YTi2 [Cmcm] | r2SCAN | C44 27.6 GPa | C55 42.2 GPa | C66 38.3 GPa
Ca2NiIrO6 [P2_1/c, #14] | r2SCAN+U | C46 1.7 GPa
NiPt2O2(AsO4) [C2/c, #15] | r2SCAN+U | C11 336 GPa | C12 77.4 GPa | C13 83.5 GPa | C22 280 GPa | C23 131 GPa | C33 297 GPa
Co2Ni13 [P-1] | r2SCAN | C44 96.3 GPa | C55 123 GPa | C66 93.6 GPa | C14 -0.3 GPa | C15 3.7 GPa | C16 -41.1 GPa
La4AsTe3 [R-3m] | r2SCAN+rVV10 | C11 103 GPa | C12 31.9 GPa | C13 52.4 GPa | C33 84.4 GPa | C44 51.9 GPa | C14 -24.7 GPa
UBC [Cmcm] | r2SCAN | C44 127 GPa | C55 172 GPa | C66 149 GPa
Tb7CoI12 [R-3] | r2SCAN+rVV10 | C11 45.1 GPa | C12 13.3 GPa | C13 11.0 GPa | C33 37.1 GPa | C44 13.8 GPa | C14 2.9 GPa
MnIr5 [Cm, #8] | r2SCAN | C11 528 GPa | C12 179 GPa | C13 234 GPa | C22 575 GPa | C23 182 GPa | C33 469 GPa
Ba2Pt3AgSi4 [P-4m2, #115] | r2SCAN | C11 168 GPa | C12 65.7 GPa | C13 79.5 GPa | C33 123 GPa | C44 59.9 GPa | C66 29.3 GPa
Ni3TeO6 [P2_1/c, #14] | r2SCAN+U | C11 335 GPa | C12 128 GPa | C13 88.2 GPa | C22 306 GPa | C23 107 GPa | C33 205 GPa
MoSi2-type Ti2Zn [I4/mmm, #139] | r2SCAN | C11 197 GPa | C12 59.0 GPa | C13 111 GPa | C33 145 GPa | C44 128 GPa | C66 38.0 GPa
Fe2AlGe [P4/mmm, #123] | r2SCAN | C11 188 GPa | C12 68.1 GPa | C13 89.8 GPa | C33 125 GPa | C44 84.6 GPa | C66 56.6 GPa
Zr2CuGe4 [Cmcm, #63] | r2SCAN | C11 221 GPa | C12 78.6 GPa | C13 78.6 GPa | C22 179 GPa | C23 80.5 GPa | C33 231 GPa
C16H10Cu3N7S3 [P1, #1] | r2SCAN+rVV10 | C44 10.3 GPa | C55 9.0 GPa | C66 7.2 GPa | C14 0.6 GPa | C15 -5.1 GPa | C16 -6.2 GPa
Ca2Au3GaAl4 [P-4m2] | r2SCAN | C11 124 GPa | C12 47.5 GPa | C13 74.5 GPa | C33 126 GPa | C44 21.8 GPa | C66 27.5 GPa
BaPd3Ge [Imma, #74] | r2SCAN | C11 119 GPa | C12 54.2 GPa | C13 80.7 GPa | C22 115 GPa | C23 79.1 GPa | C33 119 GPa
Ca2Pt2Al3 [C2/m, #12] | r2SCAN | C46 2.9 GPa
Hf6ZnSn2 [P-62m, #189] | r2SCAN | C11 222 GPa | C12 78.4 GPa | C13 90.0 GPa | C33 154 GPa | C44 85.6 GPa
Ca2PtAl4Ge2 [I4/mmm, #139] | r2SCAN | C11 167 GPa | C12 28.5 GPa | C13 42.4 GPa | C33 128 GPa | C44 49.8 GPa | C66 40.2 GPa
P2H [C2/m, #12] | r2SCAN+rVV10 | C11 33.2 GPa | C12 8.4 GPa | C13 4.6 GPa | C22 170 GPa | C23 9.6 GPa | C33 20.2 GPa
Ca2NiSi2 [C2/m, #12] | r2SCAN | C46 23.1 GPa
InSe2 [C2/m, #12] | r2SCAN+rVV10 | C11 73.4 GPa | C12 27.6 GPa | C13 18.5 GPa | C22 104 GPa | C23 13.5 GPa | C33 38.3 GPa
Ca3In2Sn4 [C2/m, #12] | r2SCAN | C44 9.4 GPa | C55 18.6 GPa | C66 22.3 GPa | C15 -2.4 GPa | C25 -4.9 GPa | C35 -6.3 GPa
YbBi2O4I [P4/mmm, #123] | r2SCAN | C11 168 GPa | C12 83.8 GPa | C13 33.9 GPa | C33 86.3 GPa | C44 29.0 GPa | C66 83.3 GPa